When a Zn atom (neighbours O at 1.97, 2.01, 2.06 and 2.08 Å; nearest metal Ga at 2.84 Å; 2.54 Å from the defect) at an O vacancy (charge +2; the missing O was bonded to 2 In and 2 Zn; nearest metals In at 2.4 Å, Zn at 2.4 Å, In at 2.4 Å, Zn at 2.5 Å and Zn at 3.2 Å) in InGaZnO4 (amorphous, quench rate = 270 K/ps) is calculated with LAK ΔSCF on r2SCAN geometries (remark: not checked against measurements; a learned potential made the glass; without the cell's charged background, about 0.2 eV higher per unit of positive charge), the ΔEB(Zn 2p) with respect to the pristine-film Zn average is 0.86 eV.